Simulation summary

Task: estimate the r²SCAN result for NbPdCu4 in F-43m.
Answer: nearest-neighbour spacing d(Cu–Cu) 2.39 Å, nearest-neighbour Nb–Cu distance 2.80 Å and nearest-neighbour Pd–Cu distance 2.80 Å

Q: What does r²SCAN+rVV10 give for Sb3AsS6 in Cmc2_1, #36?
A: The nearest-neighbour As–S distance is 2.26 Å and the nearest-neighbour Sb–S distance is 2.48 Å.

Task: estimate the r²SCAN+rVV10 result for Y2RhTe in R3m.
Answer: nearest-neighbour Y–Rh distance 2.77 Å and nearest-neighbour Y–Te distance 3.16 Å

Q: What does r²SCAN+rVV10 give for C15H11IO4 in P-1, #2?
A: The nearest-neighbour C–H distance is 1.08 Å, the nearest-neighbour C–O distance is 1.21 Å, the nearest-neighbour spacing d(C–C) is 1.37 Å and the nearest-neighbour C–I distance is 2.10 Å.

Q: What does r²SCAN+U+rVV10 give for KAg2VBr6 in P1, #1?
A: The nearest-neighbour V–Br distance is 2.53 Å, the nearest-neighbour Ag–Br distance is 2.78 Å and the nearest-neighbour K–Br distance is 3.12 Å.

Task: estimate the r²SCAN result for Y2NiRuAl in Imm2, #44.
Answer: nearest-neighbour Ni–Al distance 2.49 Å, nearest-neighbour Ru–Al distance 2.54 Å and nearest-neighbour Y–Ni distance 2.90 Å

Q: What does r²SCAN give for Cr2RuC in R3m, #160?
A: The nearest-neighbour Cr–C distance is 1.94 Å and the nearest-neighbour Cr–Ru distance is 2.62 Å.

Task: estimate the r²SCAN result for Sr3Ag3Ga8 in Immm, #71.
Answer: nearest-neighbour spacing d(Ga–Ga) 2.65 Å, nearest-neighbour Ag–Ga distance 2.70 Å and nearest-neighbour Sr–Ga distance 3.19 Å

Task: estimate the r²SCAN+rVV10 result for K2SrCdBiSb in Pmc21.
Answer: nearest-neighbour Cd–Sb distance 2.94 Å, nearest-neighbour Cd–Bi distance 3.08 Å, nearest-neighbour Sr–Sb distance 3.35 Å and nearest-neighbour K–Sb distance 3.37 Å

Q: What does r²SCAN give for Y3Cu3Al8 in Immm, #71?
A: The nearest-neighbour Cu–Al distance is 2.46 Å, the nearest-neighbour Y–Cu distance is 3.08 Å and the nearest-neighbour Y–Al distance is 3.09 Å.

Task: estimate the r²SCAN+rVV10 result for RbTcH2Br8 in C2/m.
Answer: nearest-neighbour H–Br distance 1.46 Å, nearest-neighbour Tc–Br distance 2.48 Å and nearest-neighbour Rb–Br distance 3.41 Å

Task: estimate the r²SCAN result for Ta2MnCo3 in R-3m.
Answer: nearest-neighbour Mn–Co distance 2.37 Å and nearest-neighbour Ta–Co distance 2.74 Å

Task: estimate the r²SCAN result for Li2U2ZrS6 in C2/m.
Answer: nearest-neighbour Li–S distance 2.58 Å, nearest-neighbour Zr–S distance 2.59 Å and nearest-neighbour U–S distance 2.76 Å

Task: estimate the r²SCAN result for Ca3Sc2TaN6 in C2/m, #12.
Answer: nearest-neighbour Ta–N distance 2.14 Å, nearest-neighbour Sc–N distance 2.25 Å and nearest-neighbour Ca–N distance 2.42 Å

Task: estimate the r²SCAN result for NaAsO3NH3 in P6_3, #173.
Answer: nearest-neighbour N–H distance 1.05 Å, nearest-neighbour As–O distance 1.67 Å and nearest-neighbour Na–O distance 2.39 Å

Q: What does r²SCAN+rVV10 give for NaBr7 in P-1?
A: The nearest-neighbour spacing d(Br–Br) is 2.42 Å and the nearest-neighbour Na–Br distance is 2.87 Å.

Task: estimate the r²SCAN+rVV10 result for Cs2LiLaI6 in P-3m1, #164.
Answer: nearest-neighbour Li–I distance 3.01 Å, nearest-neighbour La–I distance 3.13 Å and nearest-neighbour Cs–I distance 4.18 Å

Task: estimate the r²SCAN+rVV10 result for CeHg3Se2F6 in C2/m, #12.
Answer: nearest-neighbour Ce–F distance 2.19 Å and nearest-neighbour Hg–Se distance 2.48 Å

Task: estimate the r²SCAN result for CaYCo4Ge4 in P4/mmm, #123.
Answer: nearest-neighbour Co–Ge distance 2.32 Å, nearest-neighbour Y–Ge distance 3.08 Å and nearest-neighbour Ca–Ge distance 3.10 Å

Q: What does r²SCAN give for CaBiGaO4 in Cmcm, #63?
A: The nearest-neighbour Ga–O distance is 1.80 Å, the nearest-neighbour Bi–O distance is 2.20 Å and the nearest-neighbour Ca–O distance is 2.32 Å.

Q: What does r²SCAN give for D023-ZrGa3?
A: The nearest-neighbour spacing d(Ga–Ga) is 2.79 Å and the nearest-neighbour Zr–Ga distance is 2.80 Å.

Q: What does r²SCAN give for LaPdPtAl2 in P4/nmm, #129?
A: The nearest-neighbour Pt–Al distance is 2.49 Å, the nearest-neighbour Pd–Al distance is 2.52 Å and the nearest-neighbour La–Pt distance is 3.34 Å.

Task: estimate the r²SCAN+rVV10 result for Ba5Bi2OTe in P4/mmm.
Answer: nearest-neighbour Ba–O distance 2.61 Å, nearest-neighbour Ba–Te distance 3.35 Å and nearest-neighbour Ba–Bi distance 3.71 Å

Task: estimate the r²SCAN+U result for Na2Co(HPO3)2 in P212121.
Answer: nearest-neighbour H–P distance 1.40 Å, nearest-neighbour P–O distance 1.53 Å, nearest-neighbour Co–O distance 2.08 Å and nearest-neighbour Na–O distance 2.28 Å

Q: What does r²SCAN give for La2CoIrN in P4/mmm?
A: The nearest-neighbour Co–N distance is 1.83 Å, the nearest-neighbour La–N distance is 2.57 Å and the nearest-neighbour La–Ir distance is 3.16 Å.

Q: What does r²SCAN give for ScRu2Ge2 in I4/mmm?
A: The nearest-neighbour Ru–Ge distance is 2.40 Å and the nearest-neighbour Sc–Ru distance is 3.18 Å.

Task: estimate the r²SCAN+U result for Mn8O13F3 in Pm, #6.
Answer: nearest-neighbour Mn–O distance 1.84 Å and nearest-neighbour Mn–F distance 1.97 Å

Q: What does r²SCAN give for KWO2F3 in Imma, #74?
A: The nearest-neighbour W–O distance is 1.72 Å, the nearest-neighbour W–F distance is 1.91 Å and the nearest-neighbour K–O distance is 2.67 Å.

Task: estimate the r²SCAN+rVV10 result for CeUPo4 in Imm2, #44.
Answer: nearest-neighbour spacing d(Po–Po) 3.16 Å, nearest-neighbour U–Po distance 3.19 Å and nearest-neighbour Ce–Po distance 3.22 Å

Q: What does r²SCAN+U give for W4O4(PO4)5 in Cc, #9?
A: The nearest-neighbour P–O distance is 1.50 Å and the nearest-neighbour W–O distance is 1.68 Å.

Task: estimate the r²SCAN result for Cu3Ag in C2/m.
Answer: nearest-neighbour spacing d(Cu–Cu) 2.49 Å and nearest-neighbour Cu–Ag distance 2.60 Å

Q: What does r²SCAN+rVV10 give for Tl2SbBr5 in C2, #5?
A: The nearest-neighbour Sb–Br distance is 2.62 Å and the nearest-neighbour Tl–Br distance is 3.19 Å.